Calculated properties

compound, space group, system, theory, remark, result
IrIn2O6 (001) surface, P42/mnm, 19.7 Å film, DFT-LDA, -, density of states N(E) averaged over approximately EF ± 0.2 eV 0.638 states/eV per atom; maximum site-projected spin moment 0.001 μB
CrN (110) surface, I4/m, 15.9 Å film, SOGGA, -, workfunction 4.77 eV
CdSr3CaO5, Cm, -, r2SCAN meta-GGA, -, cell volume per atom 15.7 Å^3/atom
Sr4Zn2AlSi5, P-6m2, "gallium at the zinc position, 1 in 6", HSE06 hybrid DFT, "doubtful: the cells may differ in a second way, such as a distortion that only some of them made, so their differences needn't come from the stated change", density of states N(E) averaged over approximately EF ± 0.4 eV 0.260 states/eV per atom
β-AgAlO2, -, "selenium at the silver position, 1 in 8", DFT (PBEsol), -, calculated E_LUMO − E_HOMO 0.238 eV
Pt, -, "(111) slab, about 9 Å thick, with Co for the outermost Pt", DFT-LDA, -, workfunction 5.13 eV
YTiGe, I4/mmm, "neutral titanium antisite on the yttrium site, 30-atom cell, from the pure elements", DFT (PBEsol), -, formation energy 0.94 eV
stannite Cu2ZnGeS4, -, "iridium at the zinc position, 1 in 4", r2SCAN+D3(BJ)-ATM+SOC, -, energy of substitution 2.89 eV
RbAu2PSe4 (010) surface, I222, 8.0 Å film, HISS, -, electron affinity (EA) 3.01 eV
Sc4Nb6Ge5As, P1, middle pair, DFT (PBEsol), -, density of states N(E) averaged over approximately EF ± 0.4 eV 0.544 states/eV per atom; E_int of the pair (< 0 for attraction) -0.029 eV
Mn5Ir, P-62m, -, MACE-MPA-0 (machine-learned potential), -, second-order elastic constant C44 65.86 GPa; ν (Hill average) 0.279; polycrystalline longitudinal sound velocity 5.219 km/s; polycrystalline transverse sound velocity 2.890 km/s; elastic Debye temperature θD 423.4 K
Ba3Pd4Zn4, I-42m, "indium at the zinc position, 1 in 12", DFT (PBEsol), -, energy of substitution -0.24 eV
Ba4Zn2In, R-3m, -, HISS, -, density of states N(E) averaged over approximately EF ± 0.2 eV 0.735 states/eV per atom
TaNb2Al9, C2/m, "(100) surface, 8.5 Å film", optB88-vdW, -, workfunction 4.00 eV
Ni6InSn, P-6m2, -, MACE-MPA-0 (machine-learned potential), -, second-order elastic constant C44 58.60 GPa; ν (Hill average) 0.324; polycrystalline longitudinal sound velocity 5.082 km/s; polycrystalline transverse sound velocity 2.595 km/s; elastic Debye temperature θD 368.4 K
Bi2Te3-type In2Te3, -, "gold at the indium position, 12.5% Au", MS1, -, density of states N(E) averaged over approximately EF ± 0.4 eV 0.377 states/eV per atom
Y5Ir2, -, "(001) slab, about 7 Å thick", r2SCAN meta-GGA, -, workfunction 3.12 eV
AuCu3In (001) surface, Imma, 6.4 Å film, r2SCAN meta-GGA, -, workfunction 4.15 eV
Cs2CaCd2S4, C2/m, "neutral copper interstitial, 36-atom cell, from the pure elements", PET-OMat-S+D3(BJ) (machine-learned potential), -, formation energy 1.37 eV
FeCo5Al6 (010) surface, Cmmm, 12.0 Å film, WC, doubtful: it includes the strain energy of another functional's geometry, surface formation energy 2.66 J/m²
SrIn2SnO6, R3, "Ga substituting for Sn, 1 in 4", r2SCAN meta-GGA, -, lattice constant a 5.593 angstrom; unit-cell parameter c 14.88 angstrom; mean distance between the dopant and its 6 nearest neighbours 2.035 angstrom; volume change per atom -1.063 %
CdZn6S7, R3m, "mercury at the zinc position (site 2 of 6), 1 in 18", SevenNet-l3i5 (machine-learned potential), -, energy of substitution 1.49 eV
MgHf2Ir3, P4/mmm, "(110) surface, 8.9 Å film", mBEEF, doubtful: it includes the strain energy of another functional's geometry, surface formation energy 1.97 J/m²
CsH2PO4, Fdd2, -, HSE06 hybrid DFT, -, calculated electronic band gap 6.95 eV
corundum-type V2O3, R-3c, "silver at the vanadium position, 1 in 16", HSE06 hybrid DFT, -, total magnetic moment per cell 28 μB; maximum site-projected spin moment 1.693 μB
Lu3Te2SeH3, R32, -, HSE06 hybrid DFT, -, mixing energy relative to LuTeH and LuSeH in the P-6m2 structure 24.20 meV atom⁻¹
Ca2RhAl3, R-3m, "neutral Ca-on-Al antisite, 24-atom cell", mBEEF, -, density of states N(E) averaged over approximately EF ± 0.4 eV 0.484 states/eV per atom
Rh2AsBi, P21/c, -, HSE06 hybrid DFT, doubtful: it includes the strain energy of another functional's geometry, E_form -0.53 eV per atom
MgNb2Ir2, P4/mbm, -, HSE06 hybrid DFT, -, calculated electronic band gap 0.00 eV
Ba2Pd3AuSn4, P-4m2, "neutral boron interstitial, 30-atom cell, from the pure elements", HSE06 hybrid DFT, doubtful: it includes the strain energy of another functional's geometry, formation energy 2.58 eV
Ti4Bi3Sb, R3, -, HSE06 hybrid DFT, -, calculated electronic band gap 0.00 eV
Pt4Ni3PdGe4, I-42m, -, PET-OMat-S (machine-learned potential), -, cell volume per atom 14.4 Å^3/atom